DFT results

formula, space group, theory, real part of the refractive index at 589 nm with the electric field perpendicular to c, index of refraction for c-polarized light (589 nm)
AlAsS4, P-42c, r2SCAN+rVV10 shifted to the HSE06 gap, 2.36, 2.31